First-principles data

Within RPBE//r2SCAN+rVV10, a neutral N atom on Si's site in H-covered 4H-SiC(0001) (0.98 nm² cell) (remark: r2SCAN+rVV10 missed its lab check; the dopant has lost some of that site's bonds) is found to have a segregation energy from the fifth atomic layer to the top atomic layer, with that site's H gone to the gas as ½ H2 (negative if favourable) of -2.23 eV.